DFT results

CoGaSn2Te (space group P4/mmm) by r2SCAN → intensity reflection coefficient at 450 nm 65 %, intensity reflection coefficient at 550 nm 61 %, intensity reflection coefficient at 633 nm 57 %, intensity reflection coefficient at 650 nm 57 %
Ni2In-type YbH2 by r2SCAN → intensity reflection coefficient at 450 nm 26 %, intensity reflection coefficient at 550 nm 38 %, intensity reflection coefficient at 633 nm 34 %, intensity reflection coefficient at 650 nm 34 %